Neutral antisite Zr on the Sn sublattice in Zr$_{6}$RhSn (Pm$\bar{3}$, #200) (cell size N$_{atoms}$ = 32) was studied in HSE06 hybrid DFT, where its density of states within about 0.4 eV of the Fermi level equals 0.939 states/eV per atom. Sn$_{2}$PtS$_{6}$ (C2/m, #12) was studied in rev-vdW-DF2, where its calculated band gap equals 0.99 eV.